Computed values

[PBE0-D3(BJ)/SMD//B3LYP-D4] aqueous-phase scission of the hafnium–oxygen bond in Hf(OH)3-OHf(OH)3 (a molecular model for HfO2) by the F⁻ ion, 2 further explicit waters, etchant at 1 mol/L, a path on which the metal first binds the new group (remark: this method missed its lab check; the metal has fewer neighbors than in many solids, so may react far more easily than its film; the metal may hold too few waters; ωB97M-V's barriers on metals are below measured ones; forms with a further bridge, which can be much lower, were left out): Gibbs energy barrier at 25 °C (largest rise from the reactants or any minimum reached first) = 47.9 kJ/mol, log10 of the Eyring rate per bond in s⁻¹ (25 °C, 1 mol/L of etchant) = 4.4
[binary-encounter-Bethe (BEB) theory on G0W0 levels//ωB97X-D3(BJ)] gaseous CFCl2I, name: dichlorofluoroiodomethane (remark: not checked against measurements): total electron-impact ionization cross section at 12 eV = 0.575 Å², total electron-impact ionization cross section at 15 eV = 2.46 Å², total electron-impact ionization cross section at 20 eV = 5.66 Å², total electron-impact ionization cross section at 30 eV = 10.1 Å², total electron-impact ionization cross section at 50 eV = 13.6 Å², total electron-impact ionization cross section at 70 eV = 14.3 Å²
[HSE06] monoclinic HfO2 (P21/c), F on O's site next to Nb on Hf's site, in its lowest form at each charge (remark: the supercell may bias an open shell's anisotropy; not checked against measurements): change in formation energy at a hydrostatic volume change of -1.5% (charge +1, Fermi level at the valence band top) = -31 meV, change in formation energy at a hydrostatic volume change of +1.5% (charge +1, Fermi level at the valence band top) = 18 meV, change in formation energy at -2% biaxial strain in the (001) plane (charge +1, Fermi level at the valence band top) = -124 meV, change in formation energy at +2% biaxial strain in the (001) plane (charge +1, Fermi level at the valence band top) = 36 meV, change in formation energy at -1% strain under uniaxial stress along [100] (charge +1, Fermi level at the valence band top) = -29 meV, change in formation energy at +1% strain under uniaxial stress along [100] (charge +1, Fermi level at the valence band top) = 25 meV
[r2SCAN+rVV10] Tm-doped monoclinic Hf0.5Zr0.5O2 (P21/c) with Tm on 12.5% of cation sites and charge-compensating vacancies on 3.12% of O sites, stress-free, one quasi-random Hf14Zr14Tm4O62 cell: monoclinic angle = 99.0 degrees, volume per cation site = 35.20 Å³
[r2SCAN] HfB2 (hafnium diboride) (P6/mmm, hexagonal), chlorine trapped by the hafnium vacancy (remark: not checked against measurements): log10 of the vacancies per host atom needed to trap half of the Cl (100 °C) = -103.7, log10 of the vacancies per host atom needed to trap half of the Cl (400 °C) = -58.0, log10 of the vacancies per host atom needed to trap half of the Cl (800 °C) = -36.8
[RPBE//r2SCAN+rVV10] 4H-SiC (0001) surface with the remaining sites H-covered, reaction H2O(g) → OH* + H* (dissociative adsorption) at two neighbouring top atoms (bare Si and bare Si), 0.98 nm² cell (remark: not checked against measurements; its electronic state is in doubt): reaction energy (from the separated reactants to the product) = -3.48 eV
[r2SCAN] α-alumina, Cl_O-Ge_Al complex, charge -2, atom: Al with 4 O at 1.84 to 2.37 Å, 2.5 Å from the defect: Bader charge of Al (ground state) = 2.41 e, change in the Bader charge of Al (from the perfect crystal) = -0.11 e
[HSE06-D3(BJ)//r2SCAN+rVV10] otherwise uncovered (10-10) surface of GaN, reaction NH3(g) + CH3* → NH2* + CH4(g) (exchange with a surface group; the molecule's H atom bonds to the surface group's C atom, and the rest of the molecule stays on the surface) at a surface Ga atom, a neighbouring N bears H, 1.32 nm² cell (remark: not checked against measurements; a higher saddle may lie on the way; the barrier may be largely the molecule's release from another site; the saddle covers only a later part of the step): activation barrier (from the adsorbed state) = 1.57 eV, transition-state energy (relative to the separated reactants) = -0.10 eV
[r2SCAN+rVV10 on rev-vdW-DF2 geometries] bare rutile SnO2(110), ordered monolayer of the sulfonic acid C18H38O3S (R-SO3H → RSO3* + H*, R = octadecyl, H* on a surface anion), 3.11 molecules per nm², 2 per cell (remark: this kind of calculation missed its lab check; sensitive to the slab's thickness; such changes were mostly too negative): change in work function on coating (the step in the vacuum level, with no band bending) = -1.29 eV
[HSE06] cubic indium oxide, Zr_In-F_i complex, charge +1, spin 1/2, on the In site with 6 O at a mean 2.19 Å, about C1 symmetry, nucleus: Zr with 6 O at 2.08 to 2.19 Å and 1 F at 2.09 Å, part of the defect, 2.14 Å from the atom with the most spin (remark: a lower, rearranged state exists): quadrupole coupling eQVzz/h of ⁹¹Zr = 27.4 MHz, field-gradient asymmetry η = 0.71, net spin on the atom (in its Voronoi cell) = -0.012 electrons, net s spin on the atom (in its PAW sphere) = -0.002 electrons, net p spin on the atom (in its PAW sphere) = -0.001 electrons, net d spin on the atom (in its PAW sphere) = -0.010 electrons
[HSE06 on r2SCAN geometries] amorphous 2:1:3 indium-gallium-zinc oxide, Zn atom (bonded to 3 O; to 4 O without the defect; 2.72 Å from the defect) at an O vacancy (charge +2; the missing O was bonded to 2 In and 2 Zn; nearest metals In at 2.3 Å, In at 2.6 Å, Zn at 2.7 Å, Zn at 3.0 Å and Zn at 3.1 Å) (remark: such values missed their lab check; a learned potential made the glass): quadrupole coupling C_Q of ⁶⁷Zn = 50.7 MHz
[r2SCAN on HSE06 geometries] monoclinic zirconia, La_Zr-Ta_Zr complex, charge +1, spin 1/2, about C1 symmetry, nucleus: Zr with 7 O at 2.01 to 2.71 Å, 2.71 Å from the atom with the most spin (remark: hardly checked against measurements for such a metal; a lower, rearranged state exists; the isotropic part lacks core polarization; in a test radical the isotropic part was over 25% off the all-electron value): axial ⁹¹Zr hyperfine coupling b (A∥ = a + 2b) = 0.43 MHz
[RPBE//rev-vdW-DF2] RuH2(PF3)4 on PF3-precovered Ru(0001) (1.9 PF3/nm²), 1.59 nm² cell (remark: the same calculation in rev-vdW-DF2 missed its lab check on clean surfaces; an adsorbed state may be short-lived; it may split as it lands): adsorption energy (negative if bound) = 0.81 eV
[r2SCAN] hexagonal lanthanum oxide (P-3m1, trigonal), N_O-V_La complex, charge +4, at a 4-fold site of O, C1 symmetry, atom: the defect's N, with 3 O and 2 La as neighbours: single-atom (Einstein) wavenumber (stiffest axis, with all other atoms held) = 1240 cm-1, single-atom (Einstein) wavenumber (middle axis, with all other atoms held) = 1134 cm-1, single-atom (Einstein) wavenumber (softest axis, with all other atoms held) = 702 cm-1
[harmonic transition-state theory on r2SCAN+rVV10//rev-vdW-DF2] CH3C(O)CHC(CH2)O* → CH3CCHC(CH2)O* + O* on Al/Cu-terminated θ-CuAl2(101) (remark: the same calculation in rev-vdW-DF2 missed its lab check on barriers): log10 of the forward rate constant in s⁻¹ (200 °C) = 8.0, log10 of the forward rate constant in s⁻¹ (300 °C) = 8.8, log10 of the forward rate constant in s⁻¹ (400 °C) = 9.4, log10 of the backward rate constant in s⁻¹ (300 °C, per site at unit coverages) = 0.1
[r2SCAN] Zn2SnO4 (P4122) with 12.5% Sb substitution for Zn (3.1×10²¹ cm⁻³), periodic array of neutral dopants, site beside 4 O, at the undoped r2SCAN lattice, site symmetry 2, no spin-orbit coupling (remark: not checked against measurements; its carriers are neither clearly free nor bound): mean energy of the Sb p level in the conduction band (above the valence band edge) = 5.08 eV, bottom of the Sb p level in the conduction band (above the valence band edge) = 4.17 eV, top of the Sb p level in the conduction band (above the valence band edge) = 5.87 eV, filling of the Sb p level in the conduction band = 0.0 %, share on Sb of the Sb p level in the conduction band = 37 %
[r2SCAN+rVV10] short-circuited Mo(110)/Hf0.5Zr0.5O2(001)/Mo(110) capacitor with a polar Pca2_1 film, 8 cation planes thick, ordered alloy, bcc Mo strained to fit the film, abrupt single-domain model, polarization counted from cubic fluorite, polarized from bottom to top, with one added O atom between cation planes 6 and 7 from the bottom, one per 79 Å², neutral cell, planes counted from the interface that the polarization points away from (remark: not checked against measurements): mean cation Bader charge in cation plane 7 = 2.65 e, mean cation Bader charge in cation plane 8 = 2.35 e
[r2SCAN] amorphous 1:4:1 indium-gallium-zinc oxide, Ga atom (bonded to 4 O; 3.43 Å from the defect) at interstitial H (charge -1; as H on metal; nearest metals Zn at 1.6 Å, Ga at 1.8 Å, Ga at 2.4 Å, Ga at 2.8 Å and Ga at 2.9 Å) (remark: such values missed their lab check; a learned potential made the glass; usually not the lowest form at this charge; includes a lasting rearrangement of the glass): quadrupole coupling C_Q of ⁷¹Ga = 19.4 MHz, field-gradient asymmetry η = 0.71
[TASK on r2SCAN geometries] crystalline germanium (Fd-3m) with 3.4×10²⁰ cm⁻³ of vanadium impurities occupying 0.781% of the lattice sites, periodic array of neutral dopants, at the undoped r2SCAN lattice, no spin-orbit coupling, conduction band edge taken at L (remark: the same calculation in HSE06 missed its lab check): rise of the absorption edge = 0.441 eV, optical effective mass of the holes = 0.291 m_e, unscreened plasma energy = 1.27 eV
[LDA] polar orthorhombic (Pca21) ZrO2 with Ge on 3.12% of the cation sites and Ti on 3.12% of the cation sites, stress-free, one quasi-random Zr30GeTiO64 cell, uniform polarization reversal with the polar and spacer layers swapping roles (remark: not checked against measurements): switching barrier = 25.4 meV per formula unit, energy of the reversed state relative to the start, with the dopants left in place = -1.0 meV per formula unit, spontaneous polarization (half the charge switched along c) = 52.1 μC/cm²
[HSE06] AlN (aluminum nitride), Mg_Al-Si_Al complex, charge +1, spin 1/2, about C1 symmetry, nucleus: Al with 4 N at 1.86 to 1.91 Å, 1.9 Å from the atom with the most spin (remark: the isotropic part lacks core polarization): principal ²⁷Al hyperfine value (smallest in size) = -25.3 MHz, principal ²⁷Al hyperfine value (middle in size) = -28.6 MHz, principal ²⁷Al hyperfine value (largest in size) = -29.6 MHz
[RPBE on r2SCAN geometries] NbN (niobium nitride) (P-6m2, hexagonal), Cr hopping between interstitial positions (remark: not checked against measurements): migration barrier (in all three dimensions) = 2.75 eV, solution energy at the highest saddle (against bulk Cr) = 10.07 eV
[r2SCAN+rVV10 with HSE06 band edges + a hydrogenic model with r2SCAN's band mass] Bi3SbTe6 (R-3m, rhombohedral), Cu_i, an ordered alloy (remark: a lower state may be missing; spin-orbit coupling matters here, and is left out; less sure for a partly filled d or f shell; this method missed its lab check): transition level above valence band (+1/0) = 0.70 eV, transition level below conduction band (+1/0) = 0.00 eV
[DD-PBE0 on HSE06 geometries] tetragonal SrTiO3 (I4/mcm), Ir on Ti's site, charge 0, spin 1/2, about C1 symmetry, nucleus: Ir with 6 O at 1.95 to 2.01 Å, part of the defect and with the most spin (remark: transition-metal guests' couplings missed their lab check; some of the distortion may be the host's own; the orbital term is left out, and may be large; the isotropic part lacks core polarization): axial ¹⁹³Ir hyperfine coupling b (A∥ = a + 2b) = -21.1 MHz
[harmonic transition-state theory on r2SCAN+rVV10//rev-vdW-DF2] loss of one H atom from adsorbed CH2CH2CO to the Ir(100) surface, leaving CHCH2CO* and H* (remark: the same calculation in rev-vdW-DF2 missed its lab check on barriers): log10 of the forward rate constant in s⁻¹ (200 °C) = 11.2, log10 of the forward rate constant in s⁻¹ (300 °C) = 11.6, log10 of the forward rate constant in s⁻¹ (400 °C) = 12.0, log10 of the backward rate constant in s⁻¹ (300 °C, per site at unit coverages) = 7.1
[r2SCAN] Rh (rhodium) (Fm-3m, cubic), Ru_Rh, 108-site supercell: Bader charge of Ru = 0.23 e, shortest Ru-Rh distance = 2.68 Å, displacement of Ru off the lattice site = 0.00 Å, coordination number of Ru = 12, relaxation volume = -0.2 Å³, isotropic value of the elastic dipole tensor = -0.3 eV
[r2SCAN] Hf (hafnium) (P63/mmc, hexagonal), beryllium impurity atoms dissolved (remark: this method missed its lab check on differences between solutes): equilibrium activation energy of diffusion by vacancies, from its most stable site = 3.42 eV
[PBEsol] a-InGaZnO4 terminated by OH at an areal density of 6.9 nm⁻², band of the rock of CH3 bonded to Ga (the higher in wavenumber of 2 such; 2 modes per cell) at the reacting site before the step O-GaMe2* + H2O → O-GaMe(OH)* + CH4 (earlier: GaMe3 binds at O-H and loses Me as CH4), 1.2 nm² cell (remark: such values missed their lab check in r2SCAN+rVV10; one small patch, and a learned potential made the glass; noisy force constants): harmonic wavenumber (intensity-weighted mean) = 732 cm-1
[HSE06] Zn-on-Si substitutional defect near the amorphous SiO2/amorphous InGaZnO4 heterointerface, 2.1 Å into the amorphous SiO2 from interface 2, at a site bonded to 4 O (remark: one site in one model; one charge is only metastable; includes a wider rearrangement of the stack; involves a charge at which the stack's own anions bond to each other; not converged with the cell's size; this method missed its lab check; includes rebonding): mass-weighted displacement ΔQ between the charge states (+1/0) = 34.3 amu^½ Å
[B3LYP-D4/C-PCM] transition state 3 of HF2⁻/NH4⁺ attack on the Si-Ge bond of the SiGe model cluster Si(OH)3-GeH3 in water, 3 further explicit waters, etchant at 1 mol/L, its parts already together, associative path; at this point: 2 H transfers: Si-Ge distance (bond to the leaving group) = 4.156 Å, magnitude of the imaginary frequency = 1244 cm-1
[PBE0-D3(BJ)//ωB97X-D3(BJ)] gas-phase dissociative electron attachment e⁻ + Al(OH)(Me-amd)2 → Al(OH)(Me-amd)⁻ + Me-amd, Me-amd: N,N'-dimethylacetamidinato (remark: not checked against measurements): thermochemical threshold energy at 0 K = 4.15 eV
[RPBE on rescaled r2SCAN geometries] Ru2Al3 (I4/mmm, tetragonal), boron trapped by the aluminum vacancy, the lowest of the inequivalent Al sites, B next to 4 Ru and 1 Al (remark: not checked against measurements): binding energy of interstitial B to the vacancy (positive if they attract, without zero-point energy) = 2.66 eV, binding energy of interstitial B to the vacancy (positive if they attract, with zero-point energy from r2SCAN) = 2.69 eV